{"formula": "amorphous indium-gallium oxide (1:1 In:Ga)", "case": "In atom (bonded to 6 O; 3.84 Å from the defect) at an O vacancy holding one H (charge +1; as H on metal; the missing O was bonded to 3 In and 1 Ga; nearest metals Ga at 1.9 Å, In at 2.3 Å, In at 2.6 Å, In at 2.7 Å and Ga at 3.6 Å)", "xc": "LAK on r2SCAN geometries", "remark": "such values missed their lab check, which had only other elements; a learned potential made the glass", "quadrupole coupling constant C_Q of ¹¹⁵In [MHz]": 217}